DFT results

With PBEsol, we obtain for scheelite-type lead tungstate an elastic constant C33 of 95.31 GPa, an elastic constant C44 of 23.09 GPa, a Poisson's ratio (Hill average) of 0.349, a longitudinal speed of sound in a polycrystal of 3.566 km/s, a transverse speed of sound in a polycrystal of 1.716 km/s and an elastic Debye temperature of 233.8 K.
With PBEsol, we obtain for In<sub>3</sub>PtPd<sub>2</sub>Ta<sub>3</sub> in #189 an elastic constant C33 of 198.9 GPa, an elastic constant C44 of 61.31 GPa, a Poisson's ratio (Hill average) of 0.372, a longitudinal speed of sound in a polycrystal of 4.212 km/s, a transverse speed of sound in a polycrystal of 1.899 km/s and an elastic Debye temperature of 246.4 K.
With PBEsol, we obtain for CuBaAsF in #129 an elastic constant C33 of 79.29 GPa, an elastic constant C44 of 36.07 GPa, a Poisson's ratio (Hill average) of 0.292, a longitudinal speed of sound in a polycrystal of 4.103 km/s, a transverse speed of sound in a polycrystal of 2.223 km/s and an elastic Debye temperature of 273.4 K.
Calculations on KLaTi2O6 in P4/mmm with r2SCAN yield an elastic constant C33 of 353.8 GPa, an elastic constant C44 of 106.3 GPa, a Poisson's ratio (Hill average) of 0.259, a longitudinal speed of sound in a polycrystal of 8.151 km/s, a transverse speed of sound in a polycrystal of 4.652 km/s and an elastic Debye temperature of 673.0 K.
Calculations on Hg<sub>2</sub>Os<sub>2</sub>LaC in #123 with HSE06 yield an elastic constant C33 of 212.6 GPa, an elastic constant C44 of 78.25 GPa, a Poisson's ratio (Hill average) of 0.285, a longitudinal speed of sound in a polycrystal of 4.495 km/s, a transverse speed of sound in a polycrystal of 2.466 km/s and an elastic Debye temperature of 311.8 K.
Calculations on HfLu<sub>2</sub>SrO<sub>6</sub> in #148 with HSE06 yield an elastic constant C33 of 205.4 GPa, an elastic constant C44 of 56.95 GPa, a Poisson's ratio (Hill average) of 0.265, a longitudinal speed of sound in a polycrystal of 5.182 km/s, a transverse speed of sound in a polycrystal of 2.930 km/s and an elastic Debye temperature of 393.8 K.
With rVV10, we obtain for Pt<sub>3</sub>TiS<sub>3</sub>Se<sub>5</sub> in #156 an elastic constant C33 of 35.68 GPa, an elastic constant C44 of 20.60 GPa and a Poisson's ratio (Hill average) of 0.252.
With r2SCAN, we obtain for AlCu<sub>4</sub>Sc<sub>5</sub> in #123 an elastic constant C33 of 128.9 GPa, an elastic constant C44 of 61.35 GPa, a Poisson's ratio (Hill average) of 0.287, a longitudinal speed of sound in a polycrystal of 5.638 km/s, a transverse speed of sound in a polycrystal of 3.080 km/s and an elastic Debye temperature of 394.2 K.
Calculations on Al<sub>4</sub>CN<sub>2</sub>O in #121 with PBEsol yield an elastic constant C33 of 276.2 GPa, an elastic constant C44 of 148.1 GPa, a Poisson's ratio (Hill average) of 0.268, a longitudinal speed of sound in a polycrystal of 9.976 km/s, a transverse speed of sound in a polycrystal of 5.619 km/s and an elastic Debye temperature of 840.7 K.
With LDA, we obtain for Rb3ClBr2 in P-3m1 an elastic constant C33 of 24.96 GPa, an elastic constant C44 of 15.96 GPa, a Poisson's ratio (Hill average) of 0.307, a longitudinal speed of sound in a polycrystal of 2.972 km/s, a transverse speed of sound in a polycrystal of 1.569 km/s and an elastic Debye temperature of 158.8 K.
With HSE06, we obtain for Co<sub>2</sub>PtAl<sub>5</sub> in #139 an elastic constant C33 of 171.9 GPa, an elastic constant C44 of 61.57 GPa, a Poisson's ratio (Hill average) of 0.319, a longitudinal speed of sound in a polycrystal of 5.878 km/s, a transverse speed of sound in a polycrystal of 3.033 km/s and an elastic Debye temperature of 429.1 K.
With PBEsol, we obtain for CuPt<sub>5</sub>Si in #123 (on the lattice of Pt5AgSi) an elastic constant C33 of 251.3 GPa, an elastic constant C44 of 70.26 GPa, a Poisson's ratio (Hill average) of 0.345, a longitudinal speed of sound in a polycrystal of 4.151 km/s, a transverse speed of sound in a polycrystal of 2.018 km/s and an elastic Debye temperature of 271.6 K.
Calculations on NiAg<sub>2</sub>W<sub>3</sub> in #123 (on the lattice of W3Ir2Ni) with r2SCAN yield an elastic constant C33 of 385.3 GPa, an elastic constant C44 of 170.1 GPa, a Poisson's ratio (Hill average) of 0.364, a longitudinal speed of sound in a polycrystal of 5.087 km/s, a transverse speed of sound in a polycrystal of 2.353 km/s and an elastic Debye temperature of 324.9 K.
With PBEsol, we obtain for PdBaP in #194 an elastic constant C33 of 109.2 GPa, an elastic constant C44 of 29.72 GPa, a Poisson's ratio (Hill average) of 0.324, a longitudinal speed of sound in a polycrystal of 4.269 km/s, a transverse speed of sound in a polycrystal of 2.180 km/s and an elastic Debye temperature of 253.4 K.
With r2SCAN, we obtain for BiYRbH in #160 (on the lattice of RbInBiH) an elastic constant C33 of 42.32 GPa, an elastic constant C44 of 12.15 GPa, a Poisson's ratio (Hill average) of 0.378, a longitudinal speed of sound in a polycrystal of 2.800 km/s, a transverse speed of sound in a polycrystal of 1.241 km/s and an elastic Debye temperature of 130.8 K.
Calculations on Al<sub>3</sub>RhPt<sub>2</sub> in #123 with PBEsol yield an elastic constant C33 of 219.7 GPa, an elastic constant C44 of 93.22 GPa, a Poisson's ratio (Hill average) of 0.397, a longitudinal speed of sound in a polycrystal of 4.841 km/s, a transverse speed of sound in a polycrystal of 2.005 km/s and an elastic Debye temperature of 280.6 K.
Calculations on Hf<sub>2</sub>ZrN in #129 with PBEsol yield an elastic constant C33 of 202.2 GPa, an elastic constant C44 of 87.07 GPa, a Poisson's ratio (Hill average) of 0.265, a longitudinal speed of sound in a polycrystal of 4.768 km/s, a transverse speed of sound in a polycrystal of 2.697 km/s and an elastic Debye temperature of 348.0 K.
With rev-vdW-DF2, we obtain for PbCa<sub>2</sub>Br<sub>6</sub> in #162 an elastic constant C33 of 17.88 GPa, an elastic constant C44 of 5.74 GPa and a Poisson's ratio (Hill average) of 0.277.
With r2SCAN, we obtain for MoV<sub>3</sub>Ti<sub>2</sub> in #166 an elastic constant C33 of 283.9 GPa, an elastic constant C44 of 40.51 GPa, a Poisson's ratio (Hill average) of 0.379, a longitudinal speed of sound in a polycrystal of 6.078 km/s, a transverse speed of sound in a polycrystal of 2.688 km/s and an elastic Debye temperature of 364.3 K.
Calculations on Sc2Al2GaN5 in R-3m with HSE06 yield an elastic constant C33 of 543.1 GPa, an elastic constant C44 of 131.2 GPa, a Poisson's ratio (Hill average) of 0.240, a longitudinal speed of sound in a polycrystal of 9.588 km/s, a transverse speed of sound in a polycrystal of 5.608 km/s and an elastic Debye temperature of 869.0 K.
Calculations on TaLaPb<sub>2</sub>O<sub>6</sub> in #148 with SOGGA yield an elastic constant C33 of 138.9 GPa, an elastic constant C44 of 48.94 GPa, a Poisson's ratio (Hill average) of 0.328, a longitudinal speed of sound in a polycrystal of 4.214 km/s, a transverse speed of sound in a polycrystal of 2.131 km/s and an elastic Debye temperature of 287.2 K.
With PBEsol, we obtain for Hf5Pt4Au in P4/mmm (on the lattice of Ti5Pt4Au) an elastic constant C33 of 532.6 GPa, an elastic constant C44 of 176.9 GPa, a Poisson's ratio (Hill average) of 0.343, a longitudinal speed of sound in a polycrystal of 4.902 km/s, a transverse speed of sound in a polycrystal of 2.396 km/s and an elastic Debye temperature of 323.5 K.
Calculations on InAlSi<sub>2</sub>Te<sub>6</sub> in #149 with PBEsol+D3 yield an elastic constant C33 of 39.06 GPa, an elastic constant C44 of 11.95 GPa and a Poisson's ratio (Hill average) of 0.258.
With PBEsol, we obtain for AlAu<sub>4</sub>Mg<sub>3</sub> in #139 an elastic constant C33 of 109.2 GPa, an elastic constant C44 of 55.91 GPa, a Poisson's ratio (Hill average) of 0.368, a longitudinal speed of sound in a polycrystal of 3.602 km/s, a transverse speed of sound in a polycrystal of 1.647 km/s and an elastic Debye temperature of 215.3 K.